Calculated properties

Ge3S5Se [R3, rhombohedral] by rMS-RPBEl => theoretical Eg^dir 0.941 eV
Be2GeSiAs4 [Ama2] by PET-OMAD-S (machine-learned potential) => speed of sound (shear waves, polycrystal) 3.232 km s⁻¹, Debye temperature ΘD from the average sound velocity 398.0 K